{"formula": "Ag2AuGaF6", "sg": "C2/m", "xc": "SevenNet-l3i5 (machine-learned potential)", "remark": "without LO-TO splitting", "highest Γ-point phonon frequency [cm^-1]": 492}